{"compound": "LiCe2In3", "space_group": "P6_3/mmc, No. 194", "method": "r2SCAN meta-GGA", "calculated band gap [eV]": 0.0}